Calculated properties

Task: estimate the r2SCAN+rVV10 result for neutral antisite selenium on the tungsten sublattice in NbWSe₄ (#187) (under -2.4% of biaxial strain in the (0001) plane, 24-atom cell).
Answer: D(E) averaged from about 0.4 eV below to about 0.4 eV above EF 0.547 states/eV per atom

Task: estimate the PBE result for the (11-20) surface of Ga2AlSb3 (P3m1) (4.3 Å film).
Answer: VBM depth below vacuum 4.89 eV

Q: What does LDA give for AgBr (#216)?
A: The modulus of rigidity (Hill average) is 3.63 GPa, the aggregate Young's modulus Y (VRH) is 10.59 GPa, the elastic stiffness coefficient c11 is 47.27 GPa, the elastic stiffness coefficient c12 is 43.86 GPa, the elastic stiffness coefficient c44 is 5.97 GPa and the ν_VRH is 0.461.
When AgBr (Fm-3m) is measured, the shear modulus is 8.7 GPa (treated as isotropic solid), the Young's modulus is 25.3 GPa and the Poisson's ratio is 0.399.

Q: What does PW91 give for the (10-10) surface of C14 Laves phase KAu2 (P63/mmc) (10.0 Å film) (remark: doubtful)?
A: The D(E) averaged from about 0.2 eV below to about 0.2 eV above EF is 0.265 states/eV per atom.

Q: What does HSE06@PBE give for wurtzite CdS (#186)?
A: The theoretical largest Eg near the Fermi energy is 2.206 eV and the theoretical HOMO-LUMO energy gap ΔEHL is 2.206 eV.
As measured, CdS (P63mc) has a band gap of 2.4 eV (greenockite).

Task: estimate the revPBE result for the (010) surface of PtPdSe4 (P21/c) (8.7 Å film).
Answer: vacuum work function 4.78 eV

Task: estimate the LDA result for the (010) surface plane of ZrTiSi₄ (#38) (5.4 Å film).
Answer: D(E) averaged from about 0.2 eV below to about 0.2 eV above EF 0.788 states/eV per atom

Q: What does PBE+D3 give for Mg₂SiGeO₆ (#146) (remark: doubtful: it includes the strain energy of another functional's geometry)?
A: The mixing energy relative to MgSiO₃ and MgGeO₃ in the R3̄ structure is 6.475 meV/atom.